- GeO₈Si₂Sn in P4̄, neutral tin vacancy, supercell of 48 atoms: r2SCAN+D3(BJ)-ATM calculated largest E_g near the Fermi energy 2.873 eV, calculated energy gap between occupied and unoccupied states 2.873 eV
- Co₂Ni₅PdPt in Cm: HSE (remark: doubtful: the cell isn't fully relaxed) net magnetization 1.07 Bohr magnetons per atom
- (010) FKSe₂Zr surface in P2₁/m, film 5.7 angstroms in thickness: HLE16 calculated electronic band gap 0.82 eV
- B20 RuSi, lithium replacing ruthenium, substituted fraction x = 1/16: r2SCAN+rVV10 energy of substitution 0.63 eV
- AlIrMnNb in F4̄3m: r²SCAN mean atomic volume 14.1 Å^3/atom
- (001) TiV surface in P4/nmm, film 12.9 angstroms in thickness: r²SCAN mean nearest-neighbor separation 2.611 Å, film thickness measured between the outermost atomic centers 10.93 Å, shortest interatomic distance 2.553 Å
- HgMg₂Te₅Zn₂ in Imm2, neutral tellurium vacancy (next to 2 Hg and 2 Zn), supercell of 30 atoms: HSE average outward breathing displacement of the defect's nearest neighbours -0.255 Å, maximum host-atom displacement 2.610 Å
- (100) CTi₂ surface in Pnma, film 14.9 angstroms in thickness: DFT-LDA electronic DOS in a window of about ±0.2 eV centered on the Fermi energy 0.811 states/eV per atom
- Cl₆LiTiTl₂, (101̄0)-oriented film, around 12 Å in thickness, indices relative to the ordered structure's axes: HSE (remark: doubtful) CBM depth below vacuum 3.22 eV
- Mn3SnC in Pm-3m, N substituting for C, 1 in 7: HSE M_tot per cell 64.63 μ_B, largest on-site spin moment 3.012 μ_B
- BaIrZr in P4/nmm, neutral native zirconium interstitial, 24-atom supercell, elemental reference states: HSE (remark: doubtful: it includes the strain energy of another functional's geometry) energy of formation 2.80 eV
- CsNO2 in P3121: RS-DDH calculated largest E_g near the Fermi energy 6.559 eV, calculated energy gap between occupied and unoccupied states 6.559 eV
- (100) Pd₅Se surface in C2/m, film 7.7 angstroms in thickness: r2SCAN+SOC surface energy σ 0.67 J m⁻²
- BiN₂Sc₄Sn in P6̄m2, neutral bismuth-on-tin antisite, supercell of 32 atoms: r²SCAN average outward breathing displacement of the defect's nearest neighbours 0.010 Å, maximum host-atom displacement 0.023 Å
- Ba₄Ga₅InSr in P6̄m2, aluminum replacing gallium (3-fold site), substituted fraction x = 1/20: PET-OMat-S (machine-learned potential) energy of substitution 0.36 eV
- (101̄0) SiZr₂ surface in P6̄2m, film 19.0 angstroms in thickness: HSE E_vac − E_F 3.56 eV